GaBPSb in P3m1 / PBEsol+SOC (remark: doubtful: it includes the strain energy of another functional's geometry) / ΔEf -0.01 eV per atom